Computed values

| Compound | Case | Method | Remark | Result |
|---|---|---|---|---|
| amorphous oxide of In and Ga in the atomic ratio 2:1 | In atom (bonded to 5 O; to 6 O without the defect; 2.54 Å from the defect) at an O vacancy holding one H (charge +1; as H on metal; the missing O was bonded to 4 In; nearest metals In at 2.1 Å, In at 2.1 Å, In at 2.4 Å, In at 2.5 Å and Ga at 3.4 Å) | r2SCAN meta-GGA | such values missed their lab check, which had only other elements; a learned potential made the glass | quadrupole coupling C_Q of ¹¹⁵In 320 MHz; field-gradient asymmetry η 0.59 |
| amorphous In-Zn oxide (In:Zn = 5:1) | In atom (with a share of the trapped electrons; neighbours O at 2.10, 2.17 and 2.24 Å; nearest metal In at 2.78 Å; 3.39 Å from the defect) at an O vacancy holding one H (charge -1; as H on metal; the missing O was bonded to 3 In; nearest metals In at 1.9 Å, In at 2.0 Å, In at 3.4 Å, In at 3.5 Å and Zn at 3.5 Å) | HSE06 on r²SCAN geometries | such values missed their lab check, which had only other elements; a learned potential made the glass; it may ionize in a larger cell; metals trap two of the electrons, and in HSE06 such forms are almost never as stable as charge +1; the sign means little, as η is near 1 | quadrupole coupling C_Q of ¹¹⁵In -440 MHz; field-gradient asymmetry η 0.95 |
| amorphous oxide of In and Zn in the atomic ratio 2:1 | In atom (bonded to 6 O; 2.80 Å from the defect) at interstitial H (charge +1; as a hydroxyl; nearest metals Zn at 2.4 Å, In at 2.6 Å, In at 2.8 Å, In at 2.8 Å and In at 3.4 Å) | LAK on r²SCAN geometries | such values missed their lab check, which had only other elements; a learned potential made the glass; includes a lasting rearrangement of the glass | quadrupole coupling C_Q of ¹¹⁵In -260 MHz |
| amorphous oxide of In and Ga in the atomic ratio 1:1 | In atom (bonded to 5 O; 3.64 Å from the defect) at an O vacancy (charge +2; the missing O was bonded to 1 In and 2 Ga; nearest metals Ga at 1.9 Å, Ga at 2.1 Å, In at 2.4 Å, In at 3.4 Å and In at 3.6 Å) | HSE06 on r²SCAN geometries | such values missed their lab check, which had only other elements; a learned potential made the glass | quadrupole coupling C_Q of ¹¹⁵In 157 MHz |